At the hybrid DFT (HSE06) level, the rhombohedral Cu3Al4 (11-20) surface (R-3m) (film thickness 4.2 Å) shows a calculated E_gap of 0.00 eV.
According to hybrid DFT (HSE06), the trigonal MoMnGaC (11-20) surface (P-3m1) (film thickness 5.9 Å) has a calculated E_gap of 0.00 eV.
According to r2SCAN+rVV10, a two-dimensional crystal of monoclinic ZrSnS4 (P2_1/m) (1 ML) has a calculated E_gap of 1.67 eV.
According to DFT (PBEsol), Co2NiAl (I-4m2) has a calculated E_gap of 0.00 eV.
According to hybrid DFT (HSE06), a (110) film of MgInSnBi (about 7 Å thick (on the ordered crystal's own axes), with Tl for the outermost In) has a calculated E_gap of 0.00 eV.
At the hybrid DFT (HSE06) level, the rhombohedral MgAu4CuAl2 (10-10) surface (R-3m) (film thickness 5.1 Å) shows a calculated E_gap of 0.00 eV.
According to DFT (r2SCAN), orthorhombic MnCoZn2 (Pmmm) has a calculated E_gap of 0.00 eV.
According to DFT (r2SCAN), the monoclinic LiSbS (010) surface (P2_1/m) (film thickness 6.5 Å) has a calculated E_gap of 0.00 eV.
According to TM, the orthorhombic Bi2S2Se (010) surface (Immm) (film thickness 8.3 Å) has a calculated E_gap of 0.81 eV.
At the hybrid DFT (HSE06) level, the tetragonal Hf5In (110) surface (P4/mmm) (film thickness 6.6 Å) shows a calculated E_gap of 0.00 eV.
According to hybrid DFT (HSE06), the orthorhombic VCr3 (001) surface (Cmcm) (film thickness 6.0 Å) has a calculated E_gap of 0.00 eV.
At the HSE12 level, the (001) surface of GeSi3 (Pmmn) (10.9 Å film, hydrogen-capped) shows a calculated E_gap of 2.06 eV.
At the hybrid DFT (HSE06) level, the (11-20) surface of FeCo3Pd2 (P3m1) (5.2 Å film) shows a calculated E_gap of 0.00 eV.
At the DFT (PBEsol) level, the (10-10) surface of Nb2PtGa3 (P63/mmc) (13.4 Å film) shows a calculated E_gap of 0.00 eV.
According to hybrid DFT (HSE06), the tetragonal FeCoZn (110) surface (I4mm) (film thickness 10.1 Å) has a calculated E_gap of 0.00 eV.
According to HISS, the orthorhombic V5Au (100) surface (Cmmm) (film thickness 4.4 Å) has a calculated E_gap of 0.00 eV.